DFT results

Ag2Mg4Ca(001) surface (#136), t_film = 9.1 Å | LDA (remark: doubtful) | N(E) within ~0.2 eV of E_F: 0.332 states/eV per atom
YB6 (#221), point defect Ru_Y, 1 in every 8 substituted | optB88-vdW | N(E) within ~0.4 eV of E_F: 0.122 states/eV per atom
CrRbSe2(11-20) surface (#160), t_film = 5.7 Å | PBEsol | highest spin moment of any atom: 3.096 μB
CaY2As2 (P4/mbm), (101) surface, 10.5 Å film | HLE17 | N(E) within ~0.2 eV of E_F: 0.470 states/eV per atom
Ag6Al (R-3), (0001) surface, 7.0 Å film | PBEsol | E_vac − E_F: 4.73 eV
ScSCl (Pmmn), sheet, 1 layer | TPSS | electron affinity (EA): 4.52 eV
Al3Cu3SiSe8 (#81) | PET-OMat-S (machine-learned potential) | average volume per atom: 22.9 Å³/atom
Mg2EuH6 (#123), point defect Co_Mg, 1 in every 8 substituted | PBEsol | a-axis length: 3.625 Å | unit-cell edge length c: 7.850 Å | mean dopant–neighbour distance over the 5 closest atoms: 1.644 Å | lattice volume change on a per-atom basis: -3.972 %
Ga4Al2AsSb5 (P1), In substituting for Ga (site 2 of 4), 1 in 12 | r²SCAN | a-axis length: 4.312 Å | lattice constant b: 8.614 Å | unit-cell edge length c: 9.631 Å | mean dopant–neighbour distance over the 4 closest atoms: 2.748 Å | lattice volume change on a per-atom basis: 1.104 %
Ti6Al2N (Fm-3m), Hf substituting for Ti, 1 in 24 | PBEsol | energy of substitution: 0.28 eV
AlSiP3(001) surface (#62), t_film = 9.1 Å | r2SCAN+D3(BJ) | electron affinity (EA): 4.89 eV
RhCa3Sr(001) surface (#2), t_film = 14.1 Å | r2SCAN+SOC | E_surf: 0.47 J m⁻²
Cu4As(110) surface (#87), t_film = 8.2 Å | PBEsol | E_vac − E_F: 5.05 eV
Al2Cu3Au(001) surface (#141), t_film = 23.0 Å | HSE06 (remark: doubtful: it includes the strain energy of another functional's geometry) | E_surf: 1.64 J m⁻²
ZnBa2O3 (#15), point defect C_O (site 1 of 4), 1 in every 12 substituted | GAM | net spin magnetic moment per cell: 2.001 μB | highest spin moment of any atom: 0.833 μB
Cs2SiH6 (P-3m1), (11-20) surface, 11.5 Å film | HSE06 | E_surf: 0.28 J m⁻²
CsNa2H3 (Immm), Li substituting for Na, 1 in 18 | r²SCAN | calculated width of the largest electronic gap close to E_F: 3.409 eV | calculated energy gap between occupied and unoccupied states: 3.409 eV
CdMg2CaTeSe3 (#71) | rMS-RPBEl | ΔE_f: -1.07 eV per atom
Ta2ZnN4 (#141), point defect Li_Zn, 1 in every 4 substituted | r²SCAN | energy of substitution: 0.58 eV
OsPuB4 (#65), point defect Cu_Os, 1 in every 4 substituted | PBEsol (remark: not the ground state) | N(E) within ~0.4 eV of E_F: 0.877 states/eV per atom | spin polarization P close to the Fermi level: 77.48 % | net spin magnetic moment per cell: 17.91 μB | highest spin moment of any atom: 4.175 μB
Tl2LaP2S7 (#12), point defect Cu_i^{0}, 24-atom supercell, elemental reference states | LDA (remark: doubtful: it includes the strain energy of another functional's geometry) | E_f: 0.89 eV
Zr3Al2Zn3N8 (#8), point defect P_N (site 5 of 6), 1 in every 16 substituted | HSE06 | calculated width of the largest electronic gap close to E_F: 1.958 eV | calculated energy gap between occupied and unoccupied states: 1.958 eV
Ti7ZrC4 (#6) | r2SCAN+SOC | N(E) within ~0.4 eV of E_F: 0.622 states/eV per atom
MgAu4CuAl2 (R-3m) | PBEsol | N(E) within ~0.2 eV of E_F: 0.267 states/eV per atom